DFT results

Q: What does r²SCAN give for orthorhombic SrPtZn2 (space group #62)?
A: The mean atoms-in-molecules (AIM) charge on Sr is 1.35 e, the mean atoms-in-molecules (AIM) charge on Pt is -1.44 e and the mean atoms-in-molecules (AIM) charge on Zn is 0.05 e.